Relaxed structures from a DFT study of these cases:
- an O vacancy with added S near the interface of amorphous SiO2 on amorphous InGaZnO4
- an O vacancy near the interface of amorphous SiO2 on amorphous InGaZnO4

They can include metastable forms and reference structures, such as a clean host or a free molecule. Learned potentials proposed many of the starting structures, and made any amorphous part.

A periodic cell (Ga20In20O149SSi35Zn20, charge +5, net moment 1 μB), relaxed in r2SCAN:
245
Lattice="11 0 0 0 11 0 0 0 26.3236" pbc="T T T"
Si 9.411 10.049 0.149
O 4.731 10.182 0.16
O 6.761 1.81 0.343
O 7.751 10.001 0.297
Zn 8.818 2.061 0.417
Zn 0.487 5.706 0.513
O 1.667 7.333 0.487
O 9.992 0.516 0.583
O 4.647 3.597 0.606
Ga 6.283 0.085 0.739
O 2.01 2.333 0.671
O 2 10.215 0.724
In 5.419 5.705 0.947
O 9.568 5.943 0.942
O 6.576 7.469 1.133
O 10.113 8.974 1.153
In 0.909 0.759 1.587
In 8.597 7.564 1.623
Ga 1.111 8.599 1.818
Zn 2.972 3.58 1.923
O 9.155 3.13 2.007
O 1.122 4.634 2.133
O 6.116 10.79 2.528
O 4.27 5.431 2.66
Zn 4.619 9.469 2.682
Ga 10.743 3.559 2.778
O 2.822 8.518 2.814
O 0.195 7.355 2.973
O 0.679 10.172 3.104
Zn 7.9 2.342 3.156
O 6.092 2.766 3.238
O 0.536 1.963 3.262
O 3.573 0.039 3.393
O 8.225 8.511 3.464
O 3.446 2.993 3.736
O 6.889 5.465 3.742
Zn 3.729 7.021 3.707
Ga 5.307 4.345 3.787
Zn 0.99 5.795 3.776
Zn 7.516 10.26 3.799
In 5.111 1.176 4.089
Ga 2.274 9.982 4.071
O 8.607 0.856 4.162
O 5.195 8.255 4.29
O 10.396 4.409 4.445
Zn 6.87 7.314 4.432
In 10.075 8.168 4.468
In 10.666 0.633 4.67
In 8.36 4.767 5.033
O 2.483 6.128 4.978
Ga 2.619 2.189 5.151
O 6.342 10.884 5.338
O 1.706 0.608 5.453
O 8.614 6.847 5.512
O 4.896 4.659 5.585
O 2.588 9.062 5.635
O 10.363 9.8 5.61
O 7.285 3.148 5.79
O 4.263 1.797 6.024
O 0.23 7.033 5.989
Zn 5.207 9.32 5.978
In 7.874 1.162 6.312
Zn 10.834 3.563 6.266
Ga 3.213 4.929 6.281
O 10.024 1.79 6.391
O 1.872 3.52 6.392
Ga 1.974 7.501 6.404
Ga 5.742 3.557 6.857
Ga 9.778 6.538 6.949
O 9.377 4.739 7.127
O 6.333 8.017 7.052
In 2.091 10.421 7.253
O 3.296 6.443 7.402
Zn 10.082 9.766 7.461
O 4.321 10.117 7.605
O 8.276 10.512 7.642
Ga 4.554 0.955 7.728
O 6.179 1.863 7.762
O 3.998 3.872 7.945
O 6.498 4.936 8.008
Zn 5.327 6.642 7.951
O 1.623 8.489 8.094
Ga 7.531 8.894 8.072
O 9.293 7.858 8.267
O 2.753 1.187 8.372
Zn 10.252 1.533 8.383
Ga 2.371 2.999 8.375
O 0.322 10.87 8.401
Ga 8.137 4.236 8.621
O 8.511 2.408 8.757
O 0.529 5.931 8.822
O 0.56 3.007 8.876
In 2.382 6.953 9.325
Ga 6.82 1.717 9.55
O 4.475 7.677 9.575
O 5.002 0.75 9.748
Ga 10.124 6.952 9.705
Zn 4.796 4.13 9.806
Ga 10.964 4.414 9.83
O 9.246 5.186 9.842
O 6.97 9.18 9.795
In 4.865 9.677 9.814
Zn 0.73 9.732 9.99
O 3.067 3.105 10.28
O 6.557 3.453 10.326
In 2.947 1.086 10.692
O 3.595 5.662 10.659
O 0.491 7.827 10.685
O 2.562 9.967 10.732
O 10.198 10.676 10.835
O 6.601 6.449 10.969
O 7.443 0.915 11.11
In 8.267 10.021 11.152
O 8.895 7.372 11.322
Ga 4.768 6.993 11.387
O 0.701 4.979 11.487
O 9.663 2.763 11.581
Zn 2.572 4.313 11.691
Ga 10.529 1.139 11.921
S 7.809 6.408 11.877
O 4.88 8.851 12.01
O 1.311 1.635 12.111
In 7.595 2.76 12.105
O 3.821 0.531 12.534
In 0.329 6.952 12.587
Zn 10.687 3.928 12.756
In 2.916 9.505 12.828
O 5.646 2.667 12.976
O 7.683 9.53 13.091
O 4.68 6.439 13.164
O 2.225 7.296 13.382
O 9.913 0.199 13.469
Si 4.89 1.286 13.484
O 2.938 4.584 13.58
O 10.421 8.537 13.639
O 10.111 5.619 13.657
Ga 5.802 9.237 13.653
O 5.974 0.168 13.896
Si 3.295 6.172 13.935
O 1.356 10.398 13.96
Zn 7.904 0.305 14.144
O 8.259 2.225 14.11
In 1.791 1.622 14.217
O 10.928 2.771 14.238
Zn 8.572 8.224 14.223
Si 10.796 10.025 14.195
O 3.935 1.975 14.627
In 4.864 3.908 14.587
O 4.079 9.306 14.606
O 6.591 7.905 14.699
O 6.451 5.123 14.872
Si 9.533 2.63 15.075
Si 9.731 5.527 15.251
Si 6.843 6.52 15.532
O 8.538 6.634 15.463
O 3.563 6.009 15.559
O 9.155 4.091 15.651
O 10.195 10.002 15.712
O 0.02 5.893 16.111
O 1.636 1.808 16.193
Si 4.06 9.677 16.22
O 9.748 1.57 16.256
O 5.364 10.586 16.416
O 7.859 10.895 16.448
Si 9.478 0.057 16.735
O 2.755 10.481 16.689
O 4.422 3.891 16.79
Si 3.502 5.275 17.047
O 6.439 6.754 17.059
O 4.297 8.356 17.081
Si 6.483 0.277 17.307
Si 2.345 0.943 17.327
O 6.207 1.887 17.251
O 2.009 4.879 17.45
Si 0.536 5.563 17.618
Si 4.902 2.661 17.86
O 3.686 1.632 17.954
Si 5.237 7.377 17.957
O 4.237 6.109 18.201
O 9.909 10.761 18.23
O 0.665 7.005 18.31
O 10.528 4.583 18.403
O 1.327 0.755 18.553
O 6.541 10.689 18.8
Si 10.854 0.699 19.196
O 10.041 2.098 19.226
O 5.33 3.338 19.241
O 5.911 8.127 19.216
O 2.667 8.085 19.646
Si 10.318 3.613 19.699
Si 1.207 7.395 19.777
Si 5.95 9.628 19.897
O 4.407 9.952 20.256
O 3.145 4.09 20.379
O 0.679 3.524 20.544
O 0.218 8.449 20.486
Si 4.727 3.96 20.613
O 1.331 6.047 20.647
O 0.031 0.064 20.652
O 9.12 4.175 20.651
O 5.303 5.457 20.853
Si 3.375 8.875 20.879
Si 1.774 4.559 21.07
O 6.771 9.71 21.27
Si 0.62 9.749 21.381
O 2.223 9.711 21.642
O 4.101 7.736 21.802
O 5.03 3.017 21.887
Si 5.018 6.435 22.114
Si 8.847 3.984 22.237
O 7.564 3.06 22.504
O 6.466 6.955 22.575
O 1.91 4.535 22.671
O 6.128 0.836 22.768
O 10.942 9.698 22.822
Si 6.83 10.38 22.769
Si 6.132 2.431 22.918
O 10.204 3.409 22.902
O 8.912 8.04 22.898
O 8.42 10.621 23.046
O 8.578 5.398 23.058
O 4.339 5.493 23.277
Si 7.891 6.871 23.286
Si 9.485 9.474 23.421
Si 2.912 4.941 23.854
O 6.176 9.463 23.916
O 5.754 2.834 24.461
Si 10.601 3.331 24.469
O 0.747 2.209 24.707
O 2.323 6.233 24.651
O 2.979 3.594 24.791
O 7.659 6.901 24.909
O 2.925 8.957 25.031
O 9.737 9.507 25.012
O 2.997 0.794 25.143
O 9.137 3.026 25.172
O 10.919 4.779 25.164
Si 2.239 2.252 25.365
In 8.726 5.13 25.579
Si 2.81 7.429 25.621
In 6.133 8.355 25.581
Si 3.159 10.338 25.882
Si 5.93 3.127 26.042
O 4.367 7.095 26.048
O 6.867 4.464 26.284

A periodic cell (Ga20In20O149SSi35Zn20, charge +6), relaxed in r2SCAN:
245
Lattice="11 0 0 0 11 0 0 0 26.3236" pbc="T T T"
Si 9.422 10.035 0.144
O 4.705 10.171 0.235
Zn 8.838 2.017 0.328
O 7.767 9.995 0.319
O 6.775 1.805 0.389
Zn 0.493 5.714 0.473
O 1.672 7.328 0.502
O 10.013 0.501 0.563
Ga 6.29 0.062 0.734
O 2 2.329 0.669
O 4.68 3.572 0.67
O 1.978 10.207 0.73
In 5.433 5.704 0.983
O 9.578 5.928 0.956
O 6.592 7.465 1.129
O 10.127 8.97 1.158
In 0.909 0.767 1.594
In 8.612 7.563 1.619
Ga 1.086 8.611 1.81
O 9.166 3.104 1.919
Zn 2.956 3.589 1.89
O 1.116 4.633 2.117
O 6.111 10.822 2.54
O 4.202 5.446 2.649
Zn 4.572 9.497 2.619
Ga 10.723 3.564 2.735
O 2.788 8.533 2.824
Zn 7.915 2.296 3.028
O 0.166 7.374 2.983
O 0.657 10.201 3.111
O 0.533 1.99 3.273
O 3.548 0.044 3.398
O 6.205 2.799 3.549
O 8.206 8.509 3.467
O 3.491 2.971 3.702
O 6.79 5.491 3.695
Zn 0.998 5.812 3.711
Zn 3.699 7.046 3.72
Ga 5.194 4.339 3.788
Zn 7.505 10.265 3.808
In 5.094 1.159 4.08
Ga 2.246 9.987 4.079
O 8.576 0.883 4.173
O 5.158 8.29 4.29
O 10.304 4.406 4.388
Zn 6.822 7.338 4.398
In 10.039 8.148 4.491
In 10.651 0.644 4.663
In 8.287 4.777 4.909
O 2.422 6.157 4.977
Ga 2.602 2.216 5.133
O 6.322 10.901 5.358
O 1.713 0.624 5.452
O 8.544 6.816 5.526
O 4.799 4.69 5.577
O 10.33 9.81 5.59
O 2.52 9.063 5.652
O 0.162 7.027 6.032
Zn 5.196 9.323 5.991
O 4.275 1.879 6.053
O 7.357 3.329 6.165
Zn 10.791 3.569 6.19
In 7.834 1.172 6.315
O 1.786 3.521 6.317
Ga 3.106 4.948 6.294
O 9.981 1.799 6.386
Ga 1.904 7.507 6.418
Ga 5.481 3.473 6.826
Ga 9.7 6.551 6.985
O 9.419 4.751 7.149
O 6.323 8.04 7.084
In 2.069 10.417 7.255
O 3.208 6.458 7.421
Zn 10.052 9.798 7.436
O 4.28 10.111 7.609
O 8.252 10.54 7.638
Ga 4.512 0.935 7.775
O 6.107 1.866 7.809
O 3.814 3.894 7.918
Zn 5.313 6.639 7.942
Ga 7.944 4.013 8.048
O 6.253 4.854 8.062
O 1.545 8.453 8.134
Ga 7.5 8.941 8.106
O 9.286 7.927 8.275
O 2.724 1.19 8.395
Zn 10.219 1.533 8.377
Ga 2.263 2.988 8.444
O 0.314 10.879 8.367
O 8.451 2.38 8.752
O 0.459 3.036 8.924
O 0.284 5.88 8.994
In 2.39 6.96 9.364
Ga 6.759 1.748 9.616
O 4.527 7.66 9.571
Zn 4.774 4.183 9.731
Ga 10.306 7.261 9.697
O 5.007 0.723 9.79
O 8.745 5.136 9.816
O 7.003 9.24 9.841
In 4.866 9.659 9.875
Ga 10.737 4.318 10.01
Zn 0.808 9.882 10.017
O 3.045 3.116 10.274
O 6.401 3.404 10.439
O 3.592 5.674 10.642
O 6.763 6.38 10.686
O 0.662 7.968 10.741
O 2.641 10.008 10.739
In 3.022 1.122 10.761
O 10.226 10.825 10.763
S 8.08 5.789 11.088
O 7.507 1.017 11.166
O 9.088 7.009 11.217
In 8.306 10.136 11.159
Ga 4.886 6.937 11.354
O 9.776 2.97 11.47
O 0.685 5.027 11.515
Zn 2.569 4.32 11.682
Ga 10.579 1.265 11.887
O 4.927 8.8 12.008
O 1.365 1.691 12.136
In 7.592 2.878 12.13
O 3.871 0.512 12.587
In 0.367 6.959 12.601
In 2.957 9.473 12.843
Zn 10.802 3.986 12.875
O 5.682 2.653 13.069
O 4.745 6.342 13.104
O 7.734 9.544 13.057
O 9.94 0.25 13.383
O 2.293 7.286 13.368
O 10.427 8.579 13.536
Si 4.928 1.271 13.553
O 2.934 4.565 13.567
Ga 5.855 9.232 13.639
O 10.143 5.655 13.7
O 6.023 0.15 13.936
Si 3.353 6.138 13.9
O 1.372 10.405 13.918
Zn 7.946 0.338 14.108
O 8.324 2.269 14.053
Si 10.801 10.059 14.12
O 10.962 2.746 14.249
Zn 8.607 8.188 14.156
In 1.837 1.603 14.258
In 4.897 3.899 14.635
O 6.647 7.841 14.58
O 4.132 9.287 14.605
O 3.958 1.949 14.688
O 6.502 5.097 14.917
Si 9.559 2.647 15.082
Si 9.761 5.553 15.291
O 3.646 5.97 15.527
Si 6.879 6.52 15.521
O 8.571 6.658 15.492
O 10.175 10.021 15.625
O 9.2 4.104 15.668
O 0.056 5.916 16.136
O 9.735 1.562 16.236
O 1.63 1.822 16.228
Si 4.076 9.673 16.22
O 5.391 10.555 16.451
O 7.872 10.879 16.465
O 2.772 10.506 16.633
Si 9.49 0.042 16.709
O 4.456 3.879 16.812
Si 3.548 5.273 17.044
O 6.449 6.845 17.021
O 4.252 8.354 17.098
Si 6.507 0.265 17.332
Si 2.369 0.942 17.336
O 6.23 1.875 17.266
O 2.051 4.897 17.436
Si 0.575 5.563 17.637
Si 4.929 2.649 17.886
O 3.712 1.621 17.963
Si 5.243 7.404 17.953
O 4.287 6.104 18.194
O 9.973 10.729 18.183
O 0.684 6.994 18.348
O 10.573 4.56 18.396
O 1.377 0.714 18.575
O 6.562 10.699 18.835
Si 10.888 0.669 19.179
O 10.082 2.072 19.189
O 5.914 8.142 19.219
O 5.35 3.328 19.268
Si 10.346 3.583 19.684
O 2.677 8.07 19.679
Si 1.219 7.379 19.817
Si 5.955 9.634 19.919
O 4.41 9.956 20.271
O 3.159 4.09 20.39
O 0.696 3.502 20.549
O 0.226 8.428 20.527
O 0.024 0.042 20.641
Si 4.739 3.963 20.633
O 9.127 4.132 20.618
O 1.338 6.031 20.689
O 5.312 5.462 20.873
Si 3.38 8.88 20.901
Si 1.783 4.537 21.087
O 6.762 9.7 21.304
Si 0.624 9.747 21.394
O 2.226 9.718 21.659
O 4.107 7.746 21.832
O 5.033 3.032 21.92
Si 5.021 6.441 22.131
Si 8.854 3.972 22.206
O 7.574 3.052 22.506
O 6.462 6.97 22.61
O 1.926 4.498 22.692
O 6.123 0.84 22.785
O 10.94 9.722 22.836
Si 6.821 10.384 22.794
Si 6.142 2.434 22.933
O 10.22 3.412 22.871
O 8.916 8.042 22.884
O 8.588 5.395 23.008
O 8.409 10.618 23.084
O 4.345 5.498 23.298
Si 7.91 6.858 23.267
Si 9.485 9.47 23.422
Si 2.926 4.928 23.868
O 6.151 9.499 23.965
Si 10.61 3.336 24.435
O 5.78 2.829 24.489
O 0.756 2.217 24.694
O 2.325 6.212 24.677
O 3.005 3.586 24.821
O 7.694 6.879 24.899
O 9.734 9.466 25.017
O 9.137 3.029 25.125
O 10.913 4.78 25.149
O 2.937 8.944 25.051
O 2.999 0.782 25.159
Si 2.242 2.244 25.361
In 8.732 5.117 25.584
Si 2.818 7.415 25.636
In 6.146 8.303 25.557
Si 3.151 10.328 25.9
Si 5.946 3.122 26.067
O 4.375 7.077 26.065
O 6.875 4.463 26.315

A periodic cell (Ga20In20O149SSi35Zn20, charge +5, net moment 1 μB), relaxed in r2SCAN:
245
Lattice="11 0 0 0 11 0 0 0 26.3236" pbc="T T T"
O 6.853 4.422 0.024
Si 9.355 9.951 0.163
O 6.734 1.764 0.326
Zn 8.794 1.961 0.325
O 7.691 9.937 0.278
O 4.617 10.168 0.333
Zn 0.508 5.665 0.518
O 1.657 7.294 0.543
O 9.935 0.426 0.572
O 4.639 3.54 0.65
Ga 6.241 0.039 0.719
O 1.943 2.29 0.688
O 1.889 10.173 0.73
In 5.412 5.679 0.969
O 9.602 5.843 1.078
O 6.683 7.36 1.117
O 10.05 8.901 1.193
In 0.833 0.73 1.61
In 8.647 7.451 1.842
O 9.17 3.038 1.917
Zn 2.956 3.525 1.911
Ga 1.03 8.573 1.861
O 1.131 4.597 2.155
O 6.131 10.858 2.53
Zn 4.559 9.493 2.579
O 4.277 5.424 2.677
Ga 10.713 3.536 2.75
O 2.74 8.501 2.827
O 0.082 7.342 3.047
Zn 7.956 2.246 3.088
O 0.638 10.17 3.118
O 0.487 1.945 3.296
O 3.549 0.01 3.366
O 6.236 2.828 3.515
O 8.209 8.476 3.633
O 3.488 2.893 3.685
Zn 3.73 7.045 3.693
Ga 5.347 4.418 3.818
O 6.886 5.567 3.847
Zn 0.965 5.784 3.767
Zn 7.432 10.22 3.844
In 5.06 1.205 4.018
Ga 2.244 9.969 4.071
O 8.579 0.809 4.214
O 5.177 8.303 4.21
O 10.327 4.373 4.41
In 10.648 0.583 4.714
Zn 6.829 7.374 4.726
In 10.039 8.067 4.667
O 2.466 6.156 4.945
Ga 2.592 2.206 5.128
In 8.365 4.812 5.061
O 6.234 10.928 5.33
O 1.741 0.599 5.43
O 4.8 4.681 5.572
O 2.669 9.049 5.636
O 8.637 6.803 5.745
O 10.632 9.721 5.661
Zn 5.033 9.364 5.905
O 4.269 1.889 6.052
O 0.247 6.886 6.09
O 7.331 3.298 6.175
Zn 10.791 3.477 6.225
In 7.797 1.164 6.313
O 1.777 3.513 6.281
Ga 3.096 4.934 6.27
O 9.975 1.732 6.438
Ga 1.957 7.509 6.397
Ga 5.46 3.447 6.817
O 6.249 7.988 6.888
O 9.398 4.641 7.161
Ga 9.893 6.433 7.235
In 2.069 10.412 7.223
O 3.198 6.43 7.431
O 8.243 10.452 7.434
Zn 10.052 9.763 7.453
O 4.273 10.131 7.628
Ga 4.489 0.954 7.766
O 6.089 1.853 7.834
O 3.79 3.891 7.889
Zn 5.269 6.627 7.881
Ga 7.452 8.881 7.936
Ga 7.902 3.956 8.088
O 6.223 4.841 8.055
O 1.582 8.463 8.078
O 9.197 7.961 8.226
O 0.347 10.862 8.312
O 2.714 1.207 8.405
Zn 10.221 1.498 8.496
Ga 2.249 3.002 8.459
O 8.414 2.317 8.794
O 0.439 3.145 8.892
O 10.944 6.063 8.971
In 2.405 7.065 9.379
O 4.54 7.676 9.53
O 6.951 9.329 9.646
Ga 6.729 1.7 9.669
Zn 4.763 4.222 9.679
O 5.007 0.741 9.836
O 8.611 5.092 9.8
Ga 10.14 7.56 9.822
In 4.862 9.677 9.843
Ga 10.672 4.428 9.978
Zn 0.801 9.983 10.028
O 3.064 3.148 10.258
O 6.354 3.384 10.411
O 10.291 0.205 10.54
O 3.581 5.715 10.627
O 6.713 6.388 10.7
O 0.74 8.007 10.726
In 3.059 1.164 10.784
O 2.634 10.065 10.756
In 8.464 10.102 10.877
S 7.997 5.715 11.088
O 7.569 1.007 11.249
O 9.038 6.854 11.332
Ga 4.887 6.957 11.335
O 9.814 3.127 11.428
O 0.727 5.103 11.437
Zn 2.582 4.343 11.668
Ga 10.652 1.442 11.841
O 4.913 8.817 11.976
In 7.613 3.019 12.053
O 1.439 1.83 12.159
O 3.888 0.553 12.624
In 0.436 6.985 12.57
O 7.747 9.541 12.81
Zn 10.905 4.048 12.857
In 2.979 9.514 12.856
O 5.713 2.692 13.056
O 4.766 6.35 13.091
O 10.002 0.288 13.21
O 2.332 7.337 13.391
O 10.465 8.629 13.423
Zn 7.971 0.44 13.476
Si 4.974 1.307 13.567
O 2.931 4.604 13.562
Ga 5.913 9.288 13.555
O 10.251 5.684 13.701
O 6.091 0.185 13.91
O 8.356 2.326 13.918
Si 3.377 6.169 13.896
O 1.382 10.462 13.915
Zn 8.637 8.262 14.018
Si 10.801 10.111 14.026
O 10.972 2.754 14.208
In 1.879 1.652 14.276
O 6.722 7.911 14.507
In 4.95 3.952 14.613
O 4.203 9.345 14.589
O 4.017 1.994 14.712
O 6.534 5.176 14.908
Si 9.544 2.659 15.007
Si 9.798 5.573 15.269
O 8.63 6.707 15.429
O 3.68 6.01 15.52
Si 6.943 6.605 15.478
O 10.059 10.043 15.472
O 9.202 4.122 15.6
O 9.66 1.554 16.143
O 1.638 1.864 16.248
O 0.08 5.886 16.154
Si 4.138 9.74 16.2
O 5.431 10.633 16.477
O 2.819 10.568 16.588
Si 9.488 0.033 16.659
O 4.524 3.936 16.797
O 7.904 10.801 16.758
Si 3.607 5.322 17.037
O 6.509 6.969 16.973
O 4.277 8.42 17.092
Si 2.434 0.991 17.327
O 6.307 1.927 17.314
Si 6.522 0.303 17.432
O 2.116 4.947 17.455
Si 0.605 5.537 17.647
O 3.781 1.68 17.92
Si 4.994 2.709 17.875
Si 5.295 7.477 17.923
O 10.234 10.687 18.019
O 4.368 6.159 18.169
O 10.647 4.483 18.391
O 0.632 6.959 18.386
O 1.53 0.759 18.63
O 6.409 10.806 18.962
Si 0.004 0.624 19.11
O 10.144 1.996 19.118
O 5.931 8.197 19.216
O 5.352 3.402 19.268
Si 10.392 3.491 19.659
O 2.612 7.985 19.754
Si 1.139 7.32 19.869
Si 5.881 9.656 19.982
O 4.325 9.892 20.34
O 3.154 4.154 20.416
O 0.718 3.409 20.57
Si 4.735 3.991 20.644
O 9.14 4.002 20.564
O 0.151 8.369 20.584
O 0.049 10.98 20.572
O 1.212 5.962 20.728
O 5.335 5.472 20.931
Si 3.313 8.806 20.967
Si 1.752 4.499 21.119
Si 0.569 9.709 21.408
O 6.681 9.686 21.376
O 2.158 9.637 21.728
O 5.016 3.014 21.898
O 4.049 7.691 21.907
Si 8.839 3.927 22.153
Si 4.998 6.415 22.204
O 7.561 3.008 22.485
O 1.9 4.472 22.724
O 6.408 6.982 22.724
O 6.057 0.831 22.836
O 8.56 5.396 22.814
O 10.85 9.777 22.831
Si 6.116 2.429 22.928
O 10.19 3.405 22.881
O 8.866 8.043 22.865
Si 6.743 10.37 22.864
Si 7.916 6.809 23.239
O 8.329 10.604 23.167
O 4.326 5.436 23.339
Si 9.423 9.457 23.446
Si 2.901 4.885 23.907
O 6.068 9.506 24.05
Si 10.567 3.327 24.447
O 5.753 2.871 24.467
O 0.703 2.196 24.708
O 2.328 6.169 24.734
O 2.961 3.536 24.842
O 7.773 6.785 24.879
O 9.697 9.386 25.036
O 9.099 3.02 25.144
O 2.9 8.913 25.083
O 2.946 0.744 25.176
O 10.88 4.766 25.175
Si 2.188 2.201 25.384
In 6.266 8.239 25.581
In 8.731 5.083 25.712
Si 2.813 7.391 25.681
Si 3.091 10.296 25.939
Si 5.912 3.098 26.056
O 4.384 7.085 26.097

A periodic cell (Ga20In20O149SSi35Zn20, charge +6), relaxed in r2SCAN:
245
Lattice="11 0 0 0 11 0 0 0 26.3236" pbc="T T T"
Si 9.378 10.017 0.1
Zn 8.806 1.999 0.249
O 7.722 10.002 0.278
O 4.637 10.209 0.313
O 6.752 1.826 0.381
Zn 0.554 5.703 0.402
O 9.966 0.49 0.494
O 1.675 7.346 0.514
O 1.978 2.36 0.643
O 4.668 3.607 0.647
Ga 6.255 0.083 0.711
O 1.905 10.237 0.717
In 5.456 5.721 0.995
O 9.653 5.897 0.961
O 6.705 7.413 1.129
O 10.105 8.98 1.126
In 0.832 0.819 1.54
In 8.718 7.502 1.724
O 9.163 3.164 1.781
Ga 1.013 8.636 1.786
Zn 2.94 3.62 1.868
O 1.13 4.696 2.107
O 6.098 10.87 2.52
O 4.207 5.504 2.65
Zn 4.53 9.557 2.553
Ga 10.682 3.653 2.654
O 2.724 8.584 2.784
Zn 7.872 2.452 2.899
O 0.041 7.462 3.024
O 0.571 10.28 3.102
O 0.476 2.068 3.194
O 3.535 0.083 3.393
O 8.19 8.539 3.482
O 6.198 2.874 3.56
O 3.516 3.004 3.661
O 6.786 5.551 3.733
Zn 0.924 5.891 3.698
Zn 3.649 7.104 3.688
Zn 7.553 10.338 3.719
Ga 5.178 4.408 3.81
O 8.554 1.02 4.03
In 5.084 1.214 4.041
Ga 2.195 10.04 3.993
O 5.115 8.345 4.25
O 10.239 4.491 4.309
Zn 6.796 7.406 4.392
In 10.608 0.713 4.588
In 9.977 8.232 4.622
In 8.265 4.882 4.997
O 2.371 6.249 4.956
Ga 2.584 2.303 5.089
O 6.367 10.964 5.293
O 1.641 0.747 5.398
O 4.758 4.762 5.598
O 2.175 9.137 5.56
O 9.847 10.017 5.606
O 8.511 6.896 5.654
Zn 5.228 9.39 5.913
O 4.258 1.939 6.044
In 7.834 1.243 6.141
Zn 10.769 3.637 6.075
O 0.105 7.104 6.067
O 7.256 3.373 6.184
O 1.726 3.622 6.156
O 9.916 1.88 6.323
Ga 3.035 5.031 6.269
Ga 1.844 7.579 6.424
Ga 5.367 3.444 6.797
O 9.313 4.738 7.077
Ga 9.724 6.58 7.14
O 6.305 8.132 7.106
In 2.025 10.536 7.155
O 4.149 10.183 7.298
O 3.158 6.556 7.417
Zn 9.918 9.994 7.481
Ga 4.534 0.881 7.793
O 6.061 1.925 7.869
O 3.672 3.96 7.851
Zn 5.324 6.713 7.945
O 7.945 10.805 7.91
Ga 7.856 3.972 8.02
O 1.555 8.625 8.125
O 6.119 4.798 8.191
O 9.252 8.207 8.244
Ga 7.453 8.973 8.212
O 0.273 0.021 8.308
Zn 10.268 1.695 8.309
O 2.744 1.205 8.457
Ga 2.266 2.991 8.53
O 10.833 6.141 8.742
O 8.478 2.405 8.788
O 0.455 3.231 8.842
Ga 7.154 1.06 9.233
In 2.552 7.242 9.378
Zn 4.685 4.319 9.583
O 4.622 7.656 9.628
O 5.121 0.526 9.694
Ga 10.581 4.584 9.739
O 8.585 5.083 9.786
Ga 10.259 7.564 9.761
Zn 0.952 9.871 9.904
O 7.069 9.135 9.978
O 3.192 3.087 10.284
In 5.019 9.571 10.267
O 3.523 5.673 10.589
O 0.944 7.88 10.624
In 3.13 1.058 10.764
O 6.639 6.247 10.802
O 2.756 9.927 10.771
O 10.415 10.637 10.822
O 6.773 3.861 10.874
O 7.611 0.677 10.989
S 7.629 5.124 11.071
O 0.476 5.042 11.283
O 9.387 7.705 11.336
In 8.569 9.747 11.334
Zn 2.372 4.322 11.522
Ga 4.865 6.714 11.48
O 9.779 2.682 11.603
Ga 10.709 1.084 11.94
O 1.482 1.629 12.108
In 7.782 2.357 12.174
O 4.926 8.523 12.189
O 4.058 0.355 12.511
In 0.249 6.999 12.459
Zn 10.802 3.945 12.784
In 2.938 9.36 12.922
O 5.838 2.509 12.968
O 4.54 5.745 13.115
O 7.749 9.492 13.242
O 2.276 7.21 13.309
O 9.987 0.101 13.418
O 2.251 4.508 13.435
Si 5.007 1.201 13.512
O 10.17 5.615 13.652
O 10.564 8.49 13.776
Ga 5.883 9.141 13.78
Si 3.057 5.863 13.856
O 1.451 10.421 13.966
O 6.032 0.087 14.062
Zn 8.677 8.006 14.053
In 1.869 1.717 14.24
O 8.321 2.074 14.225
O 10.948 2.664 14.204
Si 10.9 10.01 14.241
Zn 7.975 0.16 14.377
O 3.998 2.058 14.491
In 5.09 3.909 14.518
O 6.627 7.597 14.475
O 4.155 9.233 14.665
Si 9.604 2.569 15.126
O 6.654 4.972 15.083
Si 9.842 5.497 15.249
O 3.521 5.658 15.441
O 8.66 6.617 15.514
O 9.262 4.057 15.634
Si 6.976 6.448 15.571
O 10.352 10.066 15.768
O 0.153 5.823 16.094
O 1.775 1.844 16.222
Si 4.097 9.597 16.281
O 9.831 1.57 16.358
O 5.477 10.38 16.54
O 7.961 10.831 16.509
O 2.823 10.473 16.678
Si 9.584 0.042 16.811
O 4.495 3.731 16.78
Si 3.555 5.089 17.016
O 6.518 6.895 17.029
O 4.203 8.236 17.106
O 6.272 1.763 17.312
Si 6.573 0.164 17.39
Si 2.416 0.92 17.352
O 2.071 4.784 17.516
Si 0.611 5.505 17.622
Si 4.975 2.567 17.901
Si 5.245 7.322 17.944
O 3.763 1.536 18.031
O 4.353 5.968 18.098
O 0.721 6.953 18.306
O 9.962 10.714 18.311
O 10.56 4.548 18.377
O 1.368 0.714 18.545
O 6.655 10.599 18.887
Si 10.919 0.677 19.238
O 10.101 2.068 19.24
O 5.873 8.062 19.236
O 5.367 3.292 19.271
O 2.704 8.05 19.644
Si 10.355 3.593 19.681
Si 1.233 7.382 19.771
Si 5.969 9.551 19.94
O 4.428 9.927 20.259
O 3.179 4.125 20.407
O 0.713 3.54 20.537
O 0.251 8.466 20.45
Si 4.758 3.941 20.628
O 9.121 4.136 20.596
O 0.12 0.082 20.705
O 1.337 6.064 20.689
O 5.369 5.425 20.88
Si 3.402 8.841 20.88
Si 1.794 4.574 21.086
O 6.739 9.609 21.346
Si 0.662 9.728 21.394
O 2.258 9.659 21.671
O 4.127 7.703 21.804
O 5.025 2.995 21.912
Si 5.045 6.41 22.126
Si 8.85 3.945 22.178
O 7.574 3.019 22.475
O 6.466 6.955 22.639
O 1.915 4.545 22.696
O 6.132 0.809 22.779
O 10.225 3.385 22.827
O 8.925 8.007 22.832
O 10.957 9.66 22.826
Si 6.823 10.35 22.806
Si 6.144 2.406 22.917
O 8.589 5.362 22.978
O 8.422 10.586 23.046
Si 7.934 6.823 23.247
O 4.356 5.479 23.293
Si 9.489 9.429 23.386
Si 2.935 4.931 23.868
O 6.167 9.507 24.017
Si 10.61 3.331 24.39
O 5.783 2.819 24.471
O 0.747 2.207 24.666
O 2.373 6.198 24.733
O 3.007 3.571 24.791
O 7.761 6.856 24.882
O 9.691 9.414 24.988
O 9.13 3.04 25.072
O 10.924 4.772 25.107
O 2.927 8.955 25.07
O 2.984 0.784 25.154
Si 2.23 2.246 25.339
In 8.754 5.103 25.612
In 6.264 8.277 25.581
Si 2.85 7.432 25.669
Si 3.112 10.341 25.918
Si 5.93 3.143 26.044
O 4.413 7.13 26.108
O 6.874 4.47 26.296
